Calculated properties

Within r2SCAN, diffusion of the Al self-interstitial along the Σ5 (310)[001] symmetric tilt grain boundary in CsCl-type RuAl (remark: not checked against measurements; the defect's lowest form includes an antisite, and might come apart) is found to have a ΔE$_{seg}$ (reference: same defect in bulk RuAl, negative = segregation favored) of -3.81 eV.